Calculated properties

Within PBEsol ΔSCF on r²SCAN+rVV10 geometries, an N atom (in Cl2H3HfN2; bonded to 2 H, N and Hf) of the adsorbed product of the step O-HfCl3* + N2H4 → O-HfCl2(NHNH2)* + HCl (earlier: HfCl4 binds at O-H and loses Cl as HCl) on OH-terminated α-cristobalite SiO2(101) bearing 4.9 single Si–OH groups per square nanometer (coverage 0.61 per nm²) (remark: not checked against measurements; the product may have lower forms) is found to have a N 1s XPS chemical shift referenced to the N atom bonded to N and 2 H in the free N2H4 molecule of 0.65 eV.

A C atom (in C6H14N; bonded to H, N and 2 C; one of 2 alike) of the adsorbed product of the step SiH3(NiPr2) → SiH3* + NiPr2* on bare Ru(0001) surface (coverage 0.99 per nm²) was studied in r²SCAN ΔSCF on r²SCAN+rVV10 geometries (remark: not checked against measurements; the product may have lower forms), where its core-level C 1s binding-energy shift (relative to C bonded to H, N and 2 C in gaseous SiH3(NiPr2), after adding the adsorbate-free surface's work function) equals -1.11 eV, its initial-state part of the C 1s shift (relative to C bonded to H, N and 2 C in gaseous SiH3(NiPr2), after adding the adsorbate-free surface's work function) equals 1.47 eV and its final-state (screening) part of the C 1s shift (relative to C bonded to H, N and 2 C in gaseous SiH3(NiPr2), after adding the adsorbate-free surface's work function) equals -2.58 eV.

Within TASK on r²SCAN geometries, SiGe:B (F-43m, N_B = 7.3×10²⁰ cm⁻³, 3.12% of Si sites) (ordered alloy, periodic array of neutral dopants, at the undoped r2SCAN lattice, no spin-orbit coupling) (remark: not checked against measurements) is found to have a ratio of free-hole concentration to dopant concentration of 1.

an isolated pair of neutral Ar and Cd atoms (lowest electronic state found, relative to the separate atoms) was studied in scalar-relativistic MP2 (remark: not checked against measurements; the basis may hold a barely bound electron too tightly), where its interaction energy at a separation of 0.45 Å equals 2099.0 eV.

Within r²SCAN+rVV10//rev-vdW-DF2, Rh(CH3CH(CH2)CH3)(PF3)2* → Rh(PF3)2* + CH3CH(CH2)CH3* on the Al/Rh-terminated RhAl(110) surface (remark: this method puts whole depositions too far uphill) is found to have a reaction energy relative to isolated adsorbed species, without coadsorbate interactions of -0.44 eV.

Within harmonic transition-state theory on RPBE//rev-vdW-DF2, the reaction cyclo[C(CHCH2)CHCHCHCH]* → cyclo[C(CHCH)CHCHCHCH]* + H* on Mo(110) is found to have a 200 °C forward rate constant, log10(k/s⁻¹) of 6.2, a 300 °C forward rate constant, log10(k/s⁻¹) of 7.4, a 400 °C forward rate constant, log10(k/s⁻¹) of 8.2 and a log10(k_rev/s⁻¹) at 300 °C, per site at unit coverages of 3.4.

rutile-type TiO2 with 1 substitutional Mg on the Ti sublattice and 1 vacancy on the O sublattice per 8-formula-unit cell (lowest arrangement found, (110) film at +2% biaxial strain, space group P1, the ideal rutile cell's axes a ≤ b) was studied in PBEsol on r²SCAN+rVV10 geometries (remark: this method missed its lab check; for one orientation of the dopants), where its a-axis high-frequency permittivity ε∞ equals 5.80, its ε∞ (E ∥ b) equals 5.99 and its optical permittivity ε∞ along c equals 6.70.

the F⁻/TaF5(py) DEA channel (gas phase, TaF4(py) as the neutral fragment) (py: pyridine) was studied in ωB97M-V//ωB97X-D3(BJ) (remark: not checked against measurements), where its thermodynamic threshold energy at 0 K equals 2.95 eV.

Within LC-ωPBE-D3(BJ)/SMD//B3LYP-D4, HCl-mediated Si–O bond scission in the SiO2 model cluster Si(OSiH3)(OH)2-OSiH3 in water (3 further explicit waters, etchant at 1 mol/L, its parts already together, associative path) (remark: this method missed its lab check; in ωB97M-V/SMD it lies below a neighboring minimum, so is no barrier from that side) is found to have a free energy of TS1 with respect to the isolated reactants at 25 °C (Si–Cl formation with 2 H transfers) of 78.8 kJ/mol.

the gas-phase dissociative electron attachment e⁻ + HfCp2(OH) → HfCp2 + OH⁻ was studied in B2GP-PLYP-D3(BJ)//ωB97X-D3(BJ) (remark: not checked against measurements; a ground state's spin is unsure), where its thermodynamic threshold energy at 0 K equals 3.82 eV.

Within B2GP-PLYP-D3(BJ)//ωB97X-D3(BJ), the gas-phase dissociative electron attachment e⁻ + AsMe2 → AsMe⁻ + CH3 (remark: not checked against measurements) is found to have a thermodynamic threshold energy at 0 K of 1.82 eV.

the gas-phase dissociative ionization e⁻ + GeHMeCl → GeMeCl + H⁺ + 2 e⁻ was studied in ωB97M-V//ωB97X-D3(BJ) (remark: not checked against measurements), where its thermodynamic threshold energy at 0 K equals 15.23 eV.

Within r²SCAN+rVV10, an O atom (bonded to Ti of the surface; one of 3 alike) of reacted O3 (split into 3 × O (on Ti)) on bare TiN(100) (coverage 0.86 per nm²) (remark: other products may be lower) is found to have a d(O–Ti_surf) of 1.62 Å and a perpendicular height above the outermost heavy atom of the adsorbate-free substrate of 2.1 Å.

Within B2GP-PLYP-D3(BJ)//ωB97X-D3(BJ), the gas-phase dissociative electron attachment e⁻ + IrCl2 → IrCl + Cl⁻ (remark: not checked against measurements) is found to have a thermodynamic threshold energy at 0 K of 0.40 eV.

the gas-phase ion-pair formation e⁻ + Se2 → Se⁺ + Se⁻ + e⁻ (parent molecule: diselenium) was studied in CCSD(T)//ωB97X-D3(BJ) (remark: not checked against measurements), where its thermodynamic threshold energy at 0 K equals 10.84 eV.

Within transition-state theory on HSE06-D3(BJ)//r²SCAN+rVV10, the reaction [C6H6N]* + Mo(PhEt)2 → [C6H6N]Mo(PhEt)* + PhEt (Mo(PhEt)2 = bis(ethylbenzene)molybdenum) at a full inhibitor layer of aniline (bound by aniline + OH* → C6H6N* + H2O; 4.5 per nm²) on amorphous Al2O3 with 7.2 OH/nm² (1.11 nm² cell, gas at 10 Pa) (remark: not checked against measurements; crowded by its periodic images; from a constrained structure, not a true saddle; one patch of a glass that a learned potential made; the slab has a lower form; with estimated vibrations) is found to have a log10 of the net rate per site in s⁻¹ at 150 °C, ignoring competing reactions of -46.9, a log10 of the net rate per site in s⁻¹ at 250 °C, ignoring competing reactions of -38.4 and a log10 of the net rate per site in s⁻¹ at 350 °C, ignoring competing reactions of -32.6.